DFT results

## CSiSnZr in Pmn2₁, No. 31
PBEsol results
density of states N(E) averaged over approximately EF ± 0.2 eV: 0.561 states/eV per atom

## AgFeGeMn in F-43m, No. 216
LDA results
density of states N(E) averaged over approximately EF ± 0.2 eV: 0.805 states/eV per atom
Fermi velocity averaged over the Fermi surface: 3.530 10⁵ m/s
spin polarization P close to the Fermi level: -19.60 %
highest spin moment of any atom: 3.063 Bohr magnetons